Simulation summary

* Heusler Zr₂TiAl, (110) facet, 4.8-Å-thick slab: MACE-MPA-0 (machine-learned potential) surface formation energy 1.45 J/m²
* Mg-Ga compound Mg₂Ga (R32), (101̄0) facet, 9.2-Å-thick slab: DFT-PBEsol surface formation energy 0.75 J/m²
* CaPdAuGa2 (P4/nmm), (100) surface, 4.2 Å film: DFT-PBEsol surface formation energy 1.00 J/m²
* MgSn4Te5 (R-3m), (11-20) surface, 8.8 Å film: revTPSS (remark: doubtful: it includes the strain energy of another functional's geometry) surface formation energy 0.26 J/m²
* hafnium carbide (Hf₃C₂) (R3̄m), (112̄0) facet, 8.2-Å-thick slab: DFT-HSE06 (remark: doubtful: it includes the strain energy of another functional's geometry) surface formation energy 2.98 J/m²
* Sr-Zn-Sn compound SrZnSn₂ (P2₁/m), (010) facet, 6.8-Å-thick slab: PET-MAD-S 1.6 (machine-learned potential) surface formation energy 0.65 J/m²
* W-Al compound W₃Al₈ (C2/m), (100) facet, 13.4-Å-thick slab: DFT (LDA) surface formation energy 2.56 J/m²
* barium thorium silver selenide (Ba₂ThAg₂Se₅) (C2/m), (100) facet, 19.0-Å-thick slab: PET-MAD-S 1.6 (machine-learned potential) surface formation energy 0.51 J/m²